First-principles data

With rev-vdW-DF2, we obtain for ordered Al0.625In0.375 (Amm2) (remark: doubtful: it includes the strain energy of another functional's geometry) an energy of mixing from Al and In in the P63/mmc structure of 138.9 meV/atom.
With vdW-DF-C09, we obtain for AlIn3 (P63/mmc) (remark: doubtful: the cell and its end members may not have kept one structure) an energy of mixing from Al and In in the P63/mmc structure of 102.5 meV/atom.